Calculated properties

According to r2SCAN+rVV10, Al6 Rb7 Si6 (space group I4/mmm, #139) has a density ρ of 2.65 g/cc, an energy relative to competing phases of 13 meV per atom, an atomization energy per atom of 3.12 eV/atom and a N(EF) of 0.21 per eV per atom.